DFT results

At the r²SCAN level, monoclinic Cu₂Si (C2/c) shows a shear modulus of elasticity of 50.8 GPa, a modulus of elasticity of 136 GPa, a Poisson's ratio (μ) of 0.34, a mass per unit volume of 7.16 g/cm^3, a bulk modulus B of 131 GPa and an A^U of 1.1.
At the r²SCAN level, tetragonal Sc₅Cu₂Bi (I4/mcm) shows a ratio of absorption cross-section to particle volume for a small sphere suspended in water at wavelengths of 400 to 700 nm of 19 μm²/μm³ and a ratio of absorption cross-section to particle volume for a small sphere suspended in water at wavelengths of 700 to 1350 nm of 7.2 μm²/μm³.
According to r²SCAN, monoclinic Ba₃AgSi₂O₈ (C2/m) has a mean atoms-in-molecules (AIM) charge on Ag of 1.03 e, a mean atoms-in-molecules (AIM) charge on Ba of 1.62 e, a mean atoms-in-molecules (AIM) charge on Si of 3.28 e and a mean atoms-in-molecules (AIM) charge on O of -1.56 e.
According to r²SCAN, monoclinic Ca₂ZnPN (P2₁/m) has a compression modulus of 70 GPa.
According to r²SCAN, cubic Ra₂SrTeO₆ (Fm3̄m) has an energy above the convex hull of 0.0 meV per atom, a cohesive energy (E_coh) of 4.92 eV/atom, a mass per unit volume of 7.71 g/cm^3 and an energy of formation including the spin-orbit interaction of -2.503 eV/atom.
According to r²SCAN, tetragonal Mg₂Pt₅Cu (I4/mmm) has a bare conduction-electron plasma energy Ep of 5.91 eV, a minimum principal-axis bare plasma energy ħω_p,min of 5.70 eV, a LSPR quality factor −ε′/ε″ (λ = 633 nm) of 0.24, a percentage of solar radiation absorbed by an opaque slab of 33 %, a T_lum (film thickness 10 nm) of 20 % and a spectral extent of optical hyperbolicity of 0.00 eV.
According to r²SCAN, YCo2Zn5 (Immm) has a principal EFG component Vzz at the Y site of 9.95 ×10²¹ V/m², an EFG asymmetry parameter η at the Y site of 0.41, a principal EFG component Vzz at the Co site of -2.85 ×10²¹ V/m², an EFG asymmetry parameter η at the Co site of 0.81, a magnitude of CQ(Co) of 29.0 MHz and a highest-frequency Co NQR line of 5.77 MHz.
According to r²SCAN+rVV10 shifted to the HSE06 gap, α-thallium tellurite has a theoretical absorption onset relative to the band gap of 0.26 eV, a photon energy hν at the 10 per micron onset of direct absorption of 3.53 eV, a direct optical absorption coefficient α at λ = 589 nm of 0.00 per μm and a theoretical maximum power conversion efficiency of a 0.5 μm thick solar cell from direct absorption of 7.8 %.
According to r²SCAN, orthorhombic Sr₂Mg₃Zn₆ (Cmmm) has a number of electrons in occupied 3d states per Zn atom of 10 and a normalized first moment of the occupied Zn 3d projected density of states about EF of -7.47 eV.
According to r²SCAN, hexagonal Hf₃Ti₃NiSb₂ (P6̄2m) has a net magnetization of 0.00 μB/atom.
At the r²SCAN+rVV10 level, hexagonal Ho₅Sb₃ (P6₃/mcm) shows a number of electrons in occupied 5d states per Ho atom of 2.3, a normalized first moment of the occupied Ho 5d projected density of states about EF of -2.09 eV, a number of electrons in occupied 5s states per Sb atom of 1.4, a normalized first moment of the occupied Sb 5s projected density of states about EF of -10.07 eV, a number of electrons in occupied 5p states per Sb atom of 3.7 and a normalized first moment of the occupied Sb 5p projected density of states about EF of -3.33 eV.
According to r²SCAN, tetragonal La₂Pd₄AuP₃ (P4̄m2) has a ratio of absorption cross-section to particle volume for a small sphere suspended in water at wavelengths of 400 to 700 nm of 17 μm²/μm³ and a ratio of absorption cross-section to particle volume for a small sphere suspended in water at wavelengths of 700 to 1350 nm of 7.8 μm²/μm³.
At the r²SCAN level, monoclinic RbEr(SeO₃)Cl₂ (P2₁/c) shows a nearest-neighbour bond length d(Se–O) of 1.67 angstrom, a nearest-neighbour bond length d(Er–O) of 2.26 angstrom, a nearest-neighbour bond length d(Er–Cl) of 2.61 angstrom and a nearest-neighbour bond length d(Rb–O) of 3.00 angstrom.
According to r²SCAN+U+rVV10, Ag5MnCl8 (I-4) has a volume magnetization μ0M of 0.19 T and a spin polarization at the Fermi level of 5 %.
At the r²SCAN level, tetragonal Ti₅Mn (P4/mmm) shows a nearest-neighbour bond length d(Ti–Mn) of 2.55 angstrom and a distance between nearest titanium atoms of 2.83 angstrom.
According to r²SCAN, monoclinic La₃MgC₄ (C2/m) has a Fermi-level DOS projected onto La 5d orbitals (per eV per La atom) of 0.66, a Fermi-level DOS projected onto La 4f orbitals (per eV per La atom) of 0.12 and a Fermi-level DOS projected onto C 2p orbitals (per eV per C atom) of 0.27.
According to HSE, tetragonal CaCoRhGe₂ (I4̄m2) has a theoretical VBM–CBM gap of 0.00 eV.
At the r²SCAN level, tetragonal LaMnNiP₂ (I4̄m2) shows a reflectance at 450 nm of 43 %, a reflectance at 550 nm of 48 %, a reflectance at 633 nm of 47 % and a reflectance at 650 nm of 47 %.
At the r²SCAN+rVV10 shifted to the HSE06 gap level, triclinic C₉H₉NO₂ (P1̄) shows a RI (long-wavelength limit) of 1.78, an electronic contribution to the dielectric constant of 3.17, a real part of the complex refractive index at 589 nm of 1.83, a birefringence in the long-wavelength limit of 0.405, a birefringence value (Δn) at λ = 589 nm of 0.457 and an Abbe coefficient of 21.
At the r²SCAN level, YCuSn3 (Pbcm) shows a density of electronic states at εF of 0.45 per eV per atom.
According to r²SCAN, orthorhombic Nb₂VB₄ (Immm) has a lightness in the CIE L*a*b* color space of 77, a CIELAB a* of -2, a b* of 1 and a metric chroma C*ab of 3.
At the r²SCAN level, orthorhombic Cu₂PdTe₄ (Imma) shows a number of electrons in occupied 3d states per Cu atom of 9.7, a normalized first moment of the occupied Cu 3d projected density of states about EF of -3.10 eV, a number of electrons in occupied 4d states per Pd atom of 9.1, a normalized first moment of the occupied Pd 4d projected density of states about EF of -3.88 eV, a number of electrons in occupied 5s states per Te atom of 1.9 and a normalized first moment of the occupied Te 5s projected density of states about EF of -11.62 eV.
According to r²SCAN, monoclinic Cs₂Rb₂PtO₄ (C2/m) has a number of electrons in occupied 2p states per O atom of 5.1 and an occupied O 2p band center relative to the valence band maximum of -2.61 eV.
According to r²SCAN shifted to the HSE06 gap, K3Li2PdF9 (P-3m1) has a no(589 nm) of 1.60 and a c-axis refractive index at 589 nm of 1.63.